| compound | space group | system | expt. | theory | remark | electron affinity [eV] |
|---|---|---|---|---|---|---|
| platinum nickel oxide (PtNiO4) | C2/m | sheet, 1 layer | - | DFT (LDA) | - | 7.1 |
| beta-TeO3 | - | (11-20) facet, 7.6 Å film | - | DFT (PBE) | - | 8.2 |
| hexagonal CdS | - | (11-20) facet, 10.3 Å film | CdS (wurtzite, P63mc): electron affinity = 4.73 eV | r2SCAN+rVV10 | - | 4.2 |
| Sb2Se2Te | R3m | sheet, 2 layers | - | DFT (LDA) | doubtful | 5.1 |